DFT results

## tetragonal (P42/nmc) Hf0.5Zr0.5O2 with Al on 6.25% of the cation sites, Ti on 3.12% of the cation sites and compensating vacancies on 1.56% of the O sites, stress-free, one quasi-random Zr15Hf14Al2TiO63 cell
HSE06 on r2SCAN+rVV10 geometries results
remark: not checked against measurements; the tetragonal cell is distorted, and is tetragonal only on average
energy of the highest filled state with respect to the polar Pca2_1 phase's, with the anions as the alignment reference: -0.05 eV
CBM position referenced to the CBM of the polar Pca21 phase, using anion alignment: -0.18 eV